| Compound | Symmetry | System | Functional | Remark | Vertical absorption energy for exciting a valence band electron to the defect at charge +1 [eV] |
|---|---|---|---|---|---|
| beta-gallium oxide | C2/m | substitutional K on the Ga site, Ga site type: 6 × O at mean 2.00 Å, spin polarization 1 μB at q = +1 and 0 μB at q = 0 | r²SCAN | the same atoms are lower as another defect; the host also self-traps holes; such energies were too low in their lab check | 1.47 |